Calculated properties

r2SCAN run on CsZnCd3PAs2 in Fmmm (remark: doubtful: the cell and its end members may not have kept one structure) finished: energy of mixing from CsZn4PAs2 and CsCd4PAs2 in the P4/mmm structure = 20.80 meV/atom
PBEsol run on As4 Cd5 Cs2 P2 Zn3 in Fmm2 (remark: doubtful: the cell and its end members may not have kept one structure) finished: energy of mixing from CsZn4PAs2 and CsCd4PAs2 in the P4/mmm structure = 28.84 meV/atom